Calculated properties

CH3CHOH on Cl-precovered Ru(0001) (5.9 Cl/nm²) (slab area 1.02 × 10⁻¹⁴ cm² per cell) was studied in r2SCAN+rVV10//rev-vdW-DF2 (remark: the same calculation in rev-vdW-DF2 missed its lab check on clean surfaces), where its formation energy (against CH4(g), H2O(g) and H2(g)) equals 1.51 eV and its change in adsorption energy from the clean surface (positive if weaker) equals 0.27 eV.